Simulation summary

crystal, symmetry, system, functional, "distance from the F atom to its nearest neighbour, Al (charge +1) [Å]", "distance from the F atom to its nearest neighbour, Al (charge -1) [Å]"
CuAu-ordered GaAlAs2, P-4m2, "interstitial F, an ordered alloy", DD-RSH-CAM, 1.72, 1.92